Pt-Ni-Al compound PtNi5Al6 (Pmmm), neutral aluminum vacancy (next to 6 Al and 8 Ni), 24-atom host supercell / DFT (r2SCAN) / mean outward NN displacement Δr around the defect -0.015 Å / displacement d_max of the most displaced host atom 0.062 Å
palladium silver telluride Pd5Ag2Te (I4mm), neutral silver-on-palladium antisite defect (12-fold site), 32-atom host supercell / DFT (r2SCAN) / mean outward NN displacement Δr around the defect 0.020 Å / displacement d_max of the most displaced host atom 0.231 Å
ordered Hf0.6Ti0.4Se1.8Te0.2 (P3m1), neutral hafnium vacancy (site 1 of 3), 45-atom host supercell / r2SCAN+D3(BJ) / mean outward NN displacement Δr around the defect -0.067 Å / displacement d_max of the most displaced host atom 0.257 Å
platinum copper phosphide Pt5CuP (P4/mmm), neutral platinum vacancy (12-fold site), 28-atom host supercell / DFT (r2SCAN) / mean outward NN displacement Δr around the defect -0.040 Å / displacement d_max of the most displaced host atom 0.055 Å
indium gallium aluminum nitride InGa2Al4N7 (R3m), neutral gallium vacancy (site 1 of 2), 42-atom host supercell / DFT (r2SCAN) / mean outward NN displacement Δr around the defect 0.195 Å / displacement d_max of the most displaced host atom 0.208 Å
BiNO4 (Aem2), neutral O vacancy (site 1 of 3), 48-atom cell / rVV10 / mean outward NN displacement Δr around the defect -0.019 Å / displacement d_max of the most displaced host atom 0.584 Å
Ta-Nb-W-Mo compound TaNb2W4Mo (Pmmm), neutral tungsten-on-niobium antisite defect, 32-atom host supercell / DFT (r2SCAN) / mean outward NN displacement Δr around the defect -0.017 Å / displacement d_max of the most displaced host atom 0.021 Å
Ca3Mg2Cu2P4 (P-3m1), neutral Ca-on-Mg antisite, 33-atom cell / DFT (r2SCAN) / mean outward NN displacement Δr around the defect 0.096 Å / displacement d_max of the most displaced host atom 0.138 Å
bismuth vanadium oxide Bi4V2O11 (P-1), neutral oxygen vacancy (site 4 of 6), 34-atom host supercell / hybrid DFT (HSE06) / mean outward NN displacement Δr around the defect -0.306 Å / displacement d_max of the most displaced host atom 0.480 Å
hafnium zirconium titanium nitride HfZrTiN3 (P2/m), neutral zirconium-on-titanium antisite defect (site 2 of 2), 24-atom host supercell / DFT (r2SCAN) / mean outward NN displacement Δr around the defect 0.046 Å / displacement d_max of the most displaced host atom 0.047 Å
In2GaBSb4 (Pmm2), neutral gallium vacancy, 32-atom host supercell / DFT (r2SCAN) / mean outward NN displacement Δr around the defect -0.290 Å / displacement d_max of the most displaced host atom 0.427 Å
MgHfPt2Bi2 (Fdd2), neutral Mg-on-Pt antisite, 24-atom cell / DFT (r2SCAN) / mean outward NN displacement Δr around the defect 0.102 Å / displacement d_max of the most displaced host atom 0.328 Å
Si2CGe (Pmc21), neutral carbon vacancy (site 2 of 2), 32-atom host supercell / DFT (r2SCAN) / mean outward NN displacement Δr around the defect -0.203 Å / displacement d_max of the most displaced host atom 0.428 Å
Mo3VTe8 (Imm2), neutral Mo vacancy (site 2 of 2), 24-atom cell / rVV10 / mean outward NN displacement Δr around the defect 0.011 Å / displacement d_max of the most displaced host atom 0.056 Å
niobium fluoride Nb2F5 (Im-3m), neutral fluorine vacancy (site 2 of 2), 42-atom host supercell / DFT (r2SCAN) / mean outward NN displacement Δr around the defect 0.040 Å / displacement d_max of the most displaced host atom 0.130 Å
Sc4GeSe3 (I4/mmm), neutral selenium vacancy (site 1 of 2), 32-atom host supercell / DFT (r2SCAN) / mean outward NN displacement Δr around the defect 0.003 Å / displacement d_max of the most displaced host atom 0.030 Å